DFT results

Calculations on a F interstitial in CuAl<sub>2</sub> (space group I4/mcm) (p(F<sub>2</sub>) = 1 bar, compound formation neglected) with r²SCAN+rVV10 on rescaled r²SCAN geometries (remark: not checked against measurements; beyond the dilute limit, so only a formal value) yield a base-10 logarithm of the solid solubility of fluorine at 100 °C in atoms per matrix atom of 38.6, a base-10 logarithm of the solid solubility of fluorine at 400 °C in atoms per matrix atom of 19.4 and a base-10 logarithm of the solid solubility of fluorine at 800 °C in atoms per matrix atom of 10.5. Calculations on a F interstitial in W (space group Im-3m) (p(F<sub>2</sub>) = 1 bar, compound formation neglected) with PBEsol on rescaled r²SCAN geometries (remark: not checked against measurements) yield a base-10 logarithm of the solid solubility of fluorine at 100 °C in atoms per matrix atom of -44.1, a base-10 logarithm of the solid solubility of fluorine at 400 °C in atoms per matrix atom of -26.2 and a base-10 logarithm of the solid solubility of fluorine at 800 °C in atoms per matrix atom of -17.9. With r²SCAN+rVV10 on rescaled r²SCAN geometries, we obtain for a F interstitial in Ta (space group Im-3m) (p(F<sub>2</sub>) = 1 bar, compound formation neglected) (remark: not checked against measurements; beyond the dilute limit, so only a formal value) a base-10 logarithm of the solid solubility of fluorine at 100 °C in atoms per matrix atom of 22.3, a base-10 logarithm of the solid solubility of fluorine at 400 °C in atoms per matrix atom of 10.8 and a base-10 logarithm of the solid solubility of fluorine at 800 °C in atoms per matrix atom of 5.5. Calculations on one fluorine atom captured by a single vacancy in Ag (space group Fm-3m) (vacancies in thermal equilibrium, HF and H<sub>2</sub> partial pressures of 1 bar each, neglecting compound formation) with PBEsol on rescaled r²SCAN geometries (remark: not checked against measurements; it has a very soft mode at the vacancy, so its vibrations are rough) yield a base-10 logarithm of the solid solubility of fluorine at 100 °C in atoms per matrix atom of -21.5, a base-10 logarithm of the solid solubility of fluorine at 400 °C in atoms per matrix atom of -12.7 and a base-10 logarithm of the solid solubility of fluorine at 800 °C in atoms per matrix atom of -8.5. With RPBE on rescaled r²SCAN geometries, we obtain for interstitial F in Rh (space group Fm-3m) (under 1 bar each of HF and H2, if no compound forms) (remark: not checked against measurements) a base-10 logarithm of the solid solubility of fluorine at 100 °C in atoms per matrix atom of -78.6, a base-10 logarithm of the solid solubility of fluorine at 400 °C in atoms per matrix atom of -45.6 and a base-10 logarithm of the solid solubility of fluorine at 800 °C in atoms per matrix atom of -30.3. Calculations on a F interstitial in Pd<sub>2</sub>Si (space group P-62m) (p(HF) = p(H<sub>2</sub>) = 1 bar, assuming no compound formation) with PBEsol on rescaled r²SCAN geometries (remark: not checked against measurements) yield a base-10 logarithm of the solid solubility of fluorine at 100 °C in atoms per matrix atom of -32.6, a base-10 logarithm of the solid solubility of fluorine at 400 °C in atoms per matrix atom of -20.1 and a base-10 logarithm of the solid solubility of fluorine at 800 °C in atoms per matrix atom of -14.3. With DFT-r2SCAN, we obtain for a F interstitial in Ni<sub>2</sub>Si (space group Pnma) (p(F<sub>2</sub>) = 1 bar, compound formation neglected) (remark: not checked against measurements) a base-10 logarithm of the solid solubility of fluorine at 100 °C in atoms per matrix atom of -19.0, a base-10 logarithm of the solid solubility of fluorine at 400 °C in atoms per matrix atom of -12.5 and a base-10 logarithm of the solid solubility of fluorine at 800 °C in atoms per matrix atom of -9.4.